Computed values

a-In-Ga-O (cation ratio In:Ga = 1:1), Ga atom (with a share of the trapped electrons; neighbours O at 1.82, 1.99, 2.01 and 2.09 Å; nearest metal Ga at 2.40 Å; 2.59 Å from the defect) at interstitial H (charge -1; as a hydroxyl; nearest metals Ga at 2.6 Å, In at 2.6 Å, In at 2.6 Å, Ga at 3.1 Å and In at 3.2 Å) by r2SCAN ΔSCF (remark: not checked against measurements; a learned potential made the glass; it may ionize in a larger cell; metals trap two of the electrons, and in HSE06 such forms are almost never as stable as charge +1; includes a lasting rearrangement of the glass; without the cell's charged background, about 0.2 eV higher per unit of positive charge) => ΔBE(Ga 2p) relative to the Ga mean in the defect-free film -0.84 eV
β-Si3N4(0001) with no adsorbed species, band of the C-H stretch of CH3 bonded to Si (the lower in wavenumber of 2 such; one mode per cell) at the reacting site after the step SiMe3(NMe2) → SiMe3* + NMe2*, 1.5 nm² cell by DFT-PBEsol (remark: not checked against measurements; the product may have lower forms) => IIR per cell (E ⊥ surface) 4.8 km/mol
YAG (yttrium aluminum garnet), chromium atom occupying an aluminum lattice site, on the 16a site with 6 O neighbours at a mean 1.92 Å by DFT-HSE06 (remark: a charge may not be stable; this method missed its lab check) => most positive stable charge 2 e
diamond-cubic germanium, defect pair of substitutional sulfur and substitutional tin, in its lowest form at each charge by DFT-HSE06 => change in charged-state formation energy at EF = VBM, q = +2, hydrostatic ΔV/V = -1.5% 92 meV, change in charged-state formation energy at EF = VBM, q = +2, hydrostatic ΔV/V = +1.5% -90 meV, formation energy relative to the unstrained crystal at -2% biaxial strain in the (001) plane, most stable orientation, defect charge +2, Fermi energy at the valence band edge 348 meV, formation energy relative to the unstrained crystal at +2% biaxial strain in the (001) plane, most stable orientation, defect charge +2, Fermi energy at the valence band edge 185 meV, strain-induced shift in formation energy for the lowest-energy defect orientation, uniaxial stress along [110], -1% strain, q = +2, EF = E_VBM 170 meV, strain-induced shift in formation energy for the lowest-energy defect orientation, uniaxial stress along [110], +1% strain, q = +2, EF = E_VBM 43 meV